Simulation summary

Compound & System & Method & Remark & Adsorption energy of the intact molecule, negative when bound [eV] \\
\hline
amorphous HfO2 (6.7 OH per nm²) with Mo(NtBu)2(NMe2)2 chemisorbed at a surface O-H site as O-Mo(NtBu)2(NMe2)* after loss of one dimethylamine molecule & H2 adsorbed, 2.39 nm² periodic slab model & rev-vdW-DF2//r2SCAN+rVV10 & not checked against measurements; one patch of a glass that a learned potential made; the reference surface relaxed to a lower form & -0.07 \\
amorphous SiO2 with 4.1 OH per nm² & dicarbonyl(methylcyclopentadienyl)(nitrosyl)molybdenum adsorbed on a full inhibitor layer of bis(dimethylamino)dimethylsilane (bound by SiMe2(NMe2)2 + H* → SiC4H12N* + C2H7N; 2.1 per nm²), 1.45 nm² cell & HSE06-D3(BJ)//r2SCAN+rVV10 & not checked against measurements; one patch of a glass that a learned potential made; the slab has a lower form & -0.82 \\